amorphous HfO2 with 6.7 OH per nm², reaction O-H* + Hf(NMe2)4 → O-Hf(NMe2)3* + HNMe2 (Hf(NMe2)4 = tetrakis(dimethylamido)hafnium) at a full inhibitor layer of hexanethiol (bound by HexSH + OH* → C6H13S* + H2O; 4.2 per nm²), less one molecule per cell,, 1.19 nm² cell, gas at 10 Pa; transition-state theory on optB88-vdW//r²SCAN+rVV10 (remark: not checked against measurements; from a constrained structure, not a true saddle; one patch of a glass that a learned potential made; the separated products may be too high; the top may be a constrained point on the way into the layer; with estimated vibrations); log10 of the net rate per site in s⁻¹, ignoring competing reactions (150 °C): -9.8; log10 of the net rate per site in s⁻¹, ignoring competing reactions (250 °C): -9.0